Calculated properties

Within r2SCAN meta-GGA, YPdPt4 (space group #216) is found to have a zz component of the Pt electric-field-gradient tensor in its principal axis system of -15.8 ×10²¹ V/m² and a ηQ(Pt) of 0.00.
Within r2SCAN meta-GGA, NbNiAu (space group C2/m) is found to have a zz component of the Au electric-field-gradient tensor in its principal axis system of 3.55 ×10²¹ V/m², a ηQ(Au) of 0.63, an Au NQCC (absolute value) of 47.0 MHz and a frequency of the uppermost Au NQR line of 25.0 MHz.
LaHfAuAs3 (space group #11) was studied in r2SCAN meta-GGA, where its zz component of the Au electric-field-gradient tensor in its principal axis system equals 14.3 ×10²¹ V/m², its ηQ(Au) equals 0.00, its Au NQCC (absolute value) equals 189 MHz and its frequency of the uppermost Au NQR line equals 94.4 MHz.
Zr2NiIr (space group Amm2) was studied in r2SCAN meta-GGA, where its zz component of the Ir electric-field-gradient tensor in its principal axis system equals 23.7 ×10²¹ V/m² and its ηQ(Ir) equals 0.29.